Simulation summary

Within PBE+D3(BJ), orthorhombic W2S3Se in Pmm2, No. 25 ([001] axis strained by +2%, remaining dimensions unchanged) is found to have a ⟨dNN⟩ of 2.433 Å, a minimum first-shell coordination distance d_min of Se of 2.525 Å and a longest Se bond length in the first coordination shell of 2.544 Å.

Ru3Pt in Imm2 (+2.25% biaxial strain in the (001) plane, other dimensions held) was studied in r²SCAN, where its ⟨dNN⟩ equals 2.702 Å, its minimum first-shell coordination distance d_min of Ru equals 2.701 Å and its longest Ru bond length in the first coordination shell equals 2.790 Å.

Within r²SCAN, bct Sn in I4/mmm, No. 139 ([100] axis strained by -3.6%, remaining dimensions unchanged) is found to have a ⟨dNN⟩ of 3.248 Å, a minimum first-shell coordination distance d_min of Sn of 3.248 Å and a longest Sn bond length in the first coordination shell of 3.450 Å.

Within PBE, trigonal PtCu2 in P-3m1, No. 164 (+1.5% (0001) biaxial strain, out-of-plane dimension fixed) is found to have a ⟨dNN⟩ of 2.603 Å, a minimum first-shell coordination distance d_min of Cu of 2.552 Å and a longest Cu bond length in the first coordination shell of 2.739 Å.